Calculated properties

| crystal | symmetry | functional | remark | net moment [μB per atom] |
|---|---|---|---|---|
| Fe2RuTe6 | P-31m | r²SCAN | - | 0.0 |
| GaAl<sub>2</sub>N<sub>3</sub> | No. 58 | r²SCAN | - | 0.0 |
| Cu2Pd3O5 | P42/m | r²SCAN+U | - | 0.0 |
| Nd<sub>3</sub>NiGa<sub>10</sub> | No. 47 | r²SCAN | 4f moments left out | 0.0 |